According to optB88-vdW//r2SCAN+rVV10, the reaction RuO4 → RuO4* (between the inhibitors) at a full inhibitor layer of 1-hexyne (bound by BuCCH → C6H9* + ½ H2; 6.1 per nm²) on Cu (111), bare (simulation cell cross-section 1.48 nm²) (remark: not checked against measurements; the inhibitors move aside, over an unknown barrier; the top may be a constrained point on the way into the layer) has a transition-state energy relative to the separated reactants of 0.32 eV.
At the LAK on r2SCAN geometries level, an O atom (bonded to 2 Ga and 2 Zn; 3.08 Å from the defect) at an O vacancy (charge 0; the missing O was bonded to 1 In, 1 Ga and 1 Zn; nearest metals Ga at 1.7 Å, In at 1.8 Å, Zn at 2.5 Å, Zn at 3.3 Å and Zn at 3.5 Å) in amorphous 1:3:6 indium-gallium-zinc oxide (remark: such values missed their lab check; a learned potential made the glass) shows a ¹⁷O NMR quadrupolar coupling parameter C_Q of -1.81 MHz.
At the HSE06-D3(BJ)//r2SCAN+rVV10 level, the reaction InCl(g) → InCl* (adsorption of a growth species) on clean GaP(001)-2×4 with mixed dimers (slab area 2.36 nm² per cell) (remark: not checked against measurements) shows an adsorption energy (negative if bound) of -1.52 eV.
At the r2SCAN+rVV10//rev-vdW-DF2 level, a chemisorbed H atom on cyclopentadienyl-modified Rh(211) (2.2 ligands/nm²) (cell cross-section 1.78 nm^2) (remark: the same calculation in rev-vdW-DF2 missed its lab check on clean surfaces; the slab's lower magnetic state isn't used) shows an E_form (ref. H₂(g)) of -0.60 eV.